Calculated properties

gallium(III) nitride (GaN), complex of aluminum incorporated on the gallium sublattice and boron incorporated on the gallium sublattice, charge +1, Cs symmetry, local vibrational mode: the 10th highest of 10 found about its light atoms, in a phonon gap | r²SCAN (remark: further local modes may be missing) | KE(defect Al)/KE(mode) 0.43 | fractional contribution to the mode's kinetic energy from the largest contributor of 3 nitrogen atoms 1.88 Å from the defect's aluminum 0.04 | normalized kinetic energy distribution (KED) weight in the mode for a neighboring N atom 1.89 Å away from the defect's Al 0.04 | kinetic energy distribution (KED) fraction for the 2nd most contributing of 3 N atoms located 1.88 Å from the defect Al 0.04 | kinetic energy distribution (KED) fraction for the 3rd most contributing of 3 N atoms located 1.88 Å from the defect Al 0.03 | normalized kinetic energy distribution (KED) weight in the mode for a neighboring N atom 1.53 Å away from the defect's B 0.02
hexagonal lanthanum(III) oxide in P3̄m1, complex of strontium incorporated on the lanthanum sublattice and an interstitial hydrogen atom, charge 0, C1 symmetry, local vibrational mode: the highest of 3, mainly a stretch of O-H | r²SCAN | KE(defect H)/KE(mode) 0.94 | normalized kinetic energy distribution (KED) weight in the mode for a neighboring O atom 0.97 Å away from the defect's H 0.06 | angle of the mode eigenvector to the crystallographic c axis at the defect's hydrogen atom 35 °
aluminum nitride (AlN), complex of silicon incorporated on the aluminum sublattice and silicon incorporated on the aluminum sublattice, charge 0, C1 but nearly Cs symmetry, local vibrational mode: the 2nd highest of 2, mostly of atoms other than the defect's Si and Si, in a phonon gap | r²SCAN | fractional contribution to the mode's kinetic energy from the largest contributor of 3 nitrogen atoms 1.80 Å from the defect's silicon 0.37 | kinetic energy distribution (KED) fraction for the 2nd most contributing of 3 N atoms located 1.80 Å from the defect Si 0.09 | fractional contribution to the mode's kinetic energy from the defect silicon atom whose nearest nitrogen neighbour is further away 0.05 | kinetic energy distribution (KED) fraction for the 3rd most contributing of 3 N atoms located 1.80 Å from the defect Si 0.04 | normalized kinetic energy distribution (KED) weight in the mode for a neighboring N atom 1.79 Å away from the defect's Si 0.03
zinc-blende GaAs in F-43m, Ga on As's site next to N on As's site, charge 0, Cs symmetry, local vibrational mode: the highest of 3 | r²SCAN (remark: the ground state's spin is unsure; another spin is lower in r2SCAN) | KE(defect N)/KE(mode) 0.94 | kinetic energy distribution (KED) fraction for one gallium atom 2.05 Å from the defect's nitrogen 0.03 | angular deviation from ⟨111⟩ of the motion of the nitrogen atom in the defect 10 °
HfSiO4 in I41/amd, B on Si's site next to Ti on Hf's site, charge -1, C2v symmetry, local vibrational mode: the 4th highest of 4, mostly of atoms other than the defect's B, in a phonon gap | r²SCAN | kinetic energy distribution (KED) fraction for the more strongly contributing of 2 O atoms located 1.52 Å from the defect B 0.27 | KE(O)/KE(mode) for O at 1.52 Å from defect B (lower ratio of 2 such atoms) 0.27 | kinetic energy distribution (KED) fraction for the more strongly contributing of 2 O atoms located 1.48 Å from the defect B 0.17 | KE(O)/KE(mode) for O at 1.48 Å from defect B (lower ratio of 2 such atoms) 0.17 | KE(defect B)/KE(mode) 0.05
2H-WSe2 in P63/mmc, O on Se's site next to a vacancy of Se, 2H polytype, at the measured lattice, charge -1, Cs but nearly C3v symmetry, local vibrational mode: the highest of 3 | r²SCAN | KE(defect O)/KE(mode) 0.93 | kinetic energy distribution (KED) fraction for one tungsten atom 2.04 Å from the defect's oxygen 0.03 | kinetic energy distribution (KED) fraction for one tungsten atom 2.05 Å from the defect's oxygen 0.02 | angle of the mode eigenvector to the crystallographic c axis at the defect's oxygen atom 8 °
4H-silicon carbide in P6₃mc, complex of chlorine incorporated on the carbon sublattice and phosphorus incorporated on the silicon sublattice, 4H polytype, charge 0, Cs symmetry, local vibrational mode: the 2nd highest of 3, mostly of atoms other than the defect's P, in a phonon gap | r²SCAN | kinetic energy fraction of the mode localised on the largest contributor of the 3 C neighbours at 1.81 Å from the defect P 0.39 | 2nd highest kinetic energy distribution (KED) fraction among the 3 carbon atoms 1.81 Å from the defect's phosphorus 0.17 | kinetic energy distribution (KED) fraction for one silicon atom 2.48 Å from the defect's phosphorus 0.09 | kinetic energy distribution (KED) fraction for one silicon atom 2.46 Å from the defect's phosphorus 0.05 | mode kinetic energy fraction on the larger contributor of 2 nearby C atoms 0.05 | squared amplitude of the normalized mass-weighted eigenvector on a nearby C atom (smaller value of 2 such atoms) 0.03
2H-MoS2 in P63/mmc, O on S's site next to Se on S's site, 2H polytype, at the measured lattice, charge 0, C1 symmetry, local vibrational mode: the 3rd highest of 4 | r²SCAN (remark: may lie within the host's longitudinal optical band) | KE(defect O)/KE(mode) 0.86 | kinetic energy distribution (KED) fraction for one molybdenum atom 2.07 Å from the defect's oxygen 0.05 | higher of the kinetic energy distribution (KED) fractions for the 2 molybdenum atoms 2.06 Å from the defect's oxygen 0.03 | lower of the kinetic energy distribution (KED) fractions for the 2 molybdenum atoms 2.06 Å from the defect's oxygen 0.03 | angle of the mode eigenvector to the crystallographic c axis at the defect's oxygen atom 88 °
α-Al2O3 in R-3c, C on Al's site next to La on Al's site, charge 0, C1 symmetry, local vibrational mode: the 2nd highest of 3 | r²SCAN | KE(defect C)/KE(mode) 0.49 | normalized kinetic energy distribution (KED) weight in the mode for a neighboring O atom 1.34 Å away from the defect's C 0.28 | normalized kinetic energy distribution (KED) weight in the mode for a neighboring O atom 1.33 Å away from the defect's C 0.19 | angle of the mode eigenvector to the crystallographic c axis at the defect's carbon atom 24 °
carbon (C) in Fd3̄m, complex of magnesium on a lattice site and an interstitial hydrogen atom, charge -1, Cs symmetry, local vibrational mode: the 4th highest of 4, mostly of atoms other than the defect's H and Mg | r²SCAN (remark: may depend on the cell's size and k-points) | higher of the kinetic energy distribution (KED) fractions for the 2 carbon atoms 2.00 Å from the defect's magnesium 0.13 | lower of the kinetic energy distribution (KED) fractions for the 2 carbon atoms 2.00 Å from the defect's magnesium 0.12 | mode kinetic energy fraction on the larger contributor of 2 nearby C atoms 0.10 | squared amplitude of the normalized mass-weighted eigenvector on a nearby C atom (smaller value of 2 such atoms) 0.10 | kinetic energy distribution (KED) fraction for one carbon atom 2.03 Å from the defect's magnesium 0.06 | higher of the kinetic energy distribution (KED) fractions for the 2 carbon atoms 1.78 Å from the defect's magnesium 0.03
IGZO (InGaZnO₄) in P2/m, complex of nitrogen incorporated on the oxygen sublattice and an indium-site vacancy, Ga and Zn ordered in rows, charge +1, C1 symmetry, local vibrational mode: the highest of 3 found about its light atoms | r²SCAN (remark: the defect has a further local mode, which wasn't calculated) | KE(defect N)/KE(mode) 0.62 | normalized kinetic energy distribution (KED) weight in the mode for a neighboring O atom 1.38 Å away from the defect's N 0.23 | normalized kinetic energy distribution (KED) weight in the mode for a neighboring O atom 1.39 Å away from the defect's N 0.15
gallium(III) phosphide (GaP), complex of oxygen incorporated on the phosphorus sublattice and oxygen incorporated on the phosphorus sublattice, charge -2, C1 symmetry, local vibrational mode: the 2nd highest of 5, shared by the defect's O and O | r²SCAN (remark: the cell may be too small) | fractional contribution to the mode's kinetic energy from the defect oxygen atom whose nearest gallium neighbour is further away 0.77 | fraction of the mode's kinetic energy on the defect O atom that is closer to its nearest Ga 0.16 | kinetic energy distribution (KED) fraction for one gallium atom 1.96 Å from the defect's oxygen 0.03 | misalignment angle of the O motion relative to ⟨111⟩, defect O with the longer O–Ga nearest-neighbour distance 7 °
wurtzite beryllia in P6₃mc, complex of boron incorporated on the beryllium sublattice and boron incorporated on the beryllium sublattice, charge -2, C1 symmetry, local vibrational mode: the highest of 2, shared by the defect's B and B | r²SCAN | fraction of the mode's kinetic energy on the defect B atom that is closer to its nearest O 0.48 | fractional contribution to the mode's kinetic energy from the defect boron atom whose nearest oxygen neighbour is further away 0.40 | normalized kinetic energy distribution (KED) weight in the mode for a neighboring O atom 1.39 Å away from the defect's B 0.07 | normalized kinetic energy distribution (KED) weight in the mode for a neighboring O atom 1.44 Å away from the defect's B 0.03 | inclination to the crystallographic c axis of the motion of whichever defect B is nearer to its closest O 66 °
zinc-blende AlAs in F-43m, O on As's site next to interstitial H, charge +2, Cs symmetry, local vibrational mode: the highest of 7, mainly a stretch of O-H | r²SCAN | KE(defect H)/KE(mode) 0.94 | KE(defect O)/KE(mode) 0.06 | angular deviation from ⟨110⟩ of the motion of the hydrogen atom in the defect 17 °
zinc-blende InP in F-43m, P on In's site next to Sn on In's site, charge +1, Cs symmetry, local vibrational mode: the 4th highest of 11, mostly of atoms other than the defect's P, in a phonon gap | r²SCAN | fraction of the mode's kinetic energy on one P atom 2.26 Å from the defect P (largest among 3 such atoms) 0.37 | E_kin(atom)/E_kin(mode) for P at 2.26 Å from the defect P (rank 2 of 3 such atoms, largest share first) 0.10 | weight in the mode's kinetic energy distribution (KED) of a single P at 2.26 Å from the defect P, 3rd highest of 3 such atoms 0.08 | fraction of the mode's kinetic energy on a nearby P atom 0.06
germanium (Ge), complex of boron on a lattice site and silicon on a lattice site, at the measured lattice, charge -1, C3v symmetry, local vibrational mode: the 4th highest of 4 | r²SCAN | KE(defect Si)/KE(mode) 0.56 | KE(defect B)/KE(mode) 0.10 | kinetic energy fraction of the mode localised on the largest contributor of the 3 Ge neighbours at 2.45 Å from the defect Si 0.06 | 2nd highest kinetic energy distribution (KED) fraction among the 3 germanium atoms 2.45 Å from the defect's silicon 0.06 | mode KE fraction on one Ge at 2.45 Å from defect Si (3rd highest of 3 values) 0.06 | kinetic energy fraction of the mode localised on the largest contributor of the 3 Ge neighbours at 2.17 Å from the defect B 0.03